* monoclinic Zr5TiN6 in C2/m, neutral Zr vacancy defect (Vac(Zr)) (site 2 of 3), periodic cell with 36 atoms: r2SCAN meta-GGA D(E) averaged from about 0.4 eV below to about 0.4 eV above EF 0.322 states/eV per atom
* Nb3Bi in Pm-3n, Ag substituting for Bi, 1 in 8: optPBE-vdW D(E) averaged from about 0.4 eV below to about 0.4 eV above EF 1.014 states/eV per atom
* tetragonal La2Cu2O5 in P42/m, Ba-on-La substitution (Ba(La)), site fraction 1/8: WC D(E) averaged from about 0.4 eV below to about 0.4 eV above EF 0.374 states/eV per atom
* monoclinic FePd2Pt2 in Cm: LDA+SOC D(E) averaged from about 0.4 eV below to about 0.4 eV above EF 1.187 states/eV per atom, largest atomic spin magnetic moment 3.033 Bohr magnetons, magnitude of the largest atomic orbital magnetic moment 0.060 Bohr magnetons
* rhombohedral La8Bi3Te4Se in R-3m, S-on-Te substitution (S(Te)) (site 2 of 2), site fraction 1/8: r2SCAN+SOC D(E) averaged from about 0.4 eV below to about 0.4 eV above EF 0.532 states/eV per atom
* tetragonal TaNb2Ge2 in P4/mbm: vdW-DF3-opt2 D(E) averaged from about 0.4 eV below to about 0.4 eV above EF 0.559 states/eV per atom
* tetragonal V2Pd5Au in I4/mmm: DFT (PBEsol) (remark: not the ground state) D(E) averaged from about 0.4 eV below to about 0.4 eV above EF 0.989 states/eV per atom, degree of spin polarisation around EF 86.60 %, maximum phonon frequency at Γ (simulation cell) 243.5 cm⁻¹, largest atomic spin magnetic moment 1.681 Bohr magnetons, formation energy referenced to the Pm-3m phases of VPd3 and VAu3 -15.36 meV/atom
* orthorhombic IrCuAl2 in Cmme, Pb-on-Ir substitution (Pb(Ir)), doped with 25% lead: DFT-LDA D(E) averaged from about 0.4 eV below to about 0.4 eV above EF 0.308 states/eV per atom
* hexagonal ScS in P63/mmc: r2SCAN-L D(E) averaged from about 0.4 eV below to about 0.4 eV above EF 0.598 states/eV per atom
* monoclinic LaPt2PdSi2 in C2/m, Au-on-Pt substitution (Au(Pt)), site fraction 1/8: MGGAC D(E) averaged from about 0.4 eV below to about 0.4 eV above EF 0.447 states/eV per atom
* hexagonal Cu3Sn in P63/mmc: DFT-LDA D(E) averaged from about 0.4 eV below to about 0.4 eV above EF 0.273 states/eV per atom
* cubic V4CoRu3 in Im-3m: r2SCAN meta-GGA D(E) averaged from about 0.4 eV below to about 0.4 eV above EF 0.923 states/eV per atom, degree of spin polarisation around EF 56.72 %, largest atomic spin magnetic moment 1.598 Bohr magnetons
* MgPd2Ag in P4/mmm, Au substituting for Pd, 1 in 16: DFT (PBEsol) (remark: doubtful: the average over energy may be far from the value at the Fermi level itself, and can even change the other way) D(E) averaged from about 0.4 eV below to about 0.4 eV above EF 0.353 states/eV per atom
* rhombohedral Sc7CBr12 in R3: DFT (PBEsol) D(E) averaged from about 0.4 eV below to about 0.4 eV above EF 0.405 states/eV per atom
* trigonal Sc2Au3In in P-3m1, neutral Sc vacancy defect (Vac(Sc)) (next to 8 Au and 6 In), periodic cell with 36 atoms: r2SCAN+SOC D(E) averaged from about 0.4 eV below to about 0.4 eV above EF 0.477 states/eV per atom
* L12 MnPt3, Pd-on-Mn substitution (Pd(Mn)), site fraction 1/8: MS1 D(E) averaged from about 0.4 eV below to about 0.4 eV above EF 0.845 states/eV per atom, degree of spin polarisation around EF 14.00 %, total spin magnetic moment of the cell 29.95 Bohr magnetons, largest atomic spin magnetic moment 4.037 Bohr magnetons
* orthorhombic Ti3MoC3 in Cmcm, Si-on-C substitution (Si(C)) (site 2 of 2), site fraction 1/12: DFT (PBEsol) D(E) averaged from about 0.4 eV below to about 0.4 eV above EF 0.419 states/eV per atom
* La2CoAl8 in Cmmm, Hg substituting for Al (site 3 of 3), 1 in 24: DFT (PBEsol) D(E) averaged from about 0.4 eV below to about 0.4 eV above EF 0.377 states/eV per atom
* Ti2CuSn in P4/mmm, Pt substituting for Cu, 1 in 8: DFT (PBEsol) D(E) averaged from about 0.4 eV below to about 0.4 eV above EF 1.012 states/eV per atom
* LaIrSbO6 in P312, neutral F interstitial, 27-atom cell: r2SCAN meta-GGA D(E) averaged from about 0.4 eV below to about 0.4 eV above EF 0.277 states/eV per atom, degree of spin polarisation around EF -67.03 %, total spin magnetic moment of the cell 4 Bohr magnetons, largest atomic spin magnetic moment 0.687 Bohr magnetons
* orthorhombic In5Bi2Te in Fmm2, neutral antisite Bi on the Te sublattice (Bi(Te)), periodic cell with 32 atoms: HSE06 hybrid DFT D(E) averaged from about 0.4 eV below to about 0.4 eV above EF 0.380 states/eV per atom
* rhombohedral La2RhSe in R-3m: r2SCAN meta-GGA D(E) averaged from about 0.4 eV below to about 0.4 eV above EF 0.528 states/eV per atom
* tetragonal Sr4SbP2 in I-42d: MS1 D(E) averaged from about 0.4 eV below to about 0.4 eV above EF 0.761 states/eV per atom
* monoclinic AgCu4F8 in C2/m: BEEF-vdW (remark: doubtful: the average over energy may be far from the value at the Fermi level itself, and can even change the other way) D(E) averaged from about 0.4 eV below to about 0.4 eV above EF 0.374 states/eV per atom, degree of spin polarisation around EF -99.62 %
* Ba2LaPd4Sn3 in P-4m2: DFT (PBEsol) D(E) averaged from about 0.4 eV below to about 0.4 eV above EF 0.621 states/eV per atom
* tetragonal Hf2PdSb3 in P-4m2, Zn-on-Pd substitution (Zn(Pd)), site fraction 1/4: r2SCAN meta-GGA D(E) averaged from about 0.4 eV below to about 0.4 eV above EF 0.458 states/eV per atom
* Sr2CaLaIr in P4/mmm, Au substituting for Ir, 1 in 6: r2SCAN+rVV10 D(E) averaged from about 0.4 eV below to about 0.4 eV above EF 0.807 states/eV per atom
* tetragonal CrPd9Ag2 in P4/mmm: DFT (PBEsol) (remark: not the ground state) D(E) averaged from about 0.4 eV below to about 0.4 eV above EF 1.135 states/eV per atom, degree of spin polarisation around EF 23.20 %, largest atomic spin magnetic moment 2.682 Bohr magnetons
* rhombohedral La4Ni3Pb4 in R3: vdW-DF-cx D(E) averaged from about 0.4 eV below to about 0.4 eV above EF 0.784 states/eV per atom
* rhombohedral SrPd2In in R-3m: r2SCAN meta-GGA D(E) averaged from about 0.4 eV below to about 0.4 eV above EF 0.455 states/eV per atom
* monoclinic SrAg5Al7 in Cm, neutral H interstitial (H(i)), periodic cell with 26 atoms: r2SCAN+D3(BJ)+SOC D(E) averaged from about 0.4 eV below to about 0.4 eV above EF 0.234 states/eV per atom
* Ta4InC2P in P-6m2: OFR2 D(E) averaged from about 0.4 eV below to about 0.4 eV above EF 0.374 states/eV per atom